Computed values

Cs3Sc8Zr4O8N8 [R-3m] was studied in r2SCAN+rVV10, where its compression modulus equals 122 GPa.
Mo3Co2Si3 [P63/mcm] was studied in r2SCAN, where its compression modulus equals 231 GPa.
Within r2SCAN, Ba4MgAu5 [P21/m] is found to have a compression modulus of 36 GPa.
BeGa2GeAs4 [I-42m] was studied in r2SCAN+rVV10, where its compression modulus equals 77 GPa.
Mg5O4Te [P-421m] was studied in r2SCAN, where its compression modulus equals 28 GPa.
Within r2SCAN, TiNi2Rh [P4/mmm] is found to have a compression modulus of 220 GPa.
Within r2SCAN, La3NdO6 [Ia-3] is found to have a compression modulus of 121 GPa.
RaWS4 [I41/acd] was studied in r2SCAN, where its compression modulus equals 18 GPa.
Bi6VO12 [R-3] was studied in r2SCAN, where its compression modulus equals 86 GPa.
Ca4CdO5 [I4/m] was studied in r2SCAN, where its compression modulus equals 122 GPa.
KSc4O6 [P21/m] was studied in r2SCAN, where its compression modulus equals 82 GPa.
Within r2SCAN+rVV10, Ag4TiSnS6 [P3] is found to have a compression modulus of 76 GPa.
Within r2SCAN, TiTa6WP8 [Cmm2] is found to have a compression modulus of 211 GPa.
Within r2SCAN, PdAlO4 [I41md] is found to have a compression modulus of 225 GPa.
Within r2SCAN+rVV10, HgCdAs4 [Pc] is found to have a compression modulus of 52 GPa.
K2(NO2)Br [Pbca] was studied in r2SCAN+rVV10, where its compression modulus equals 19 GPa.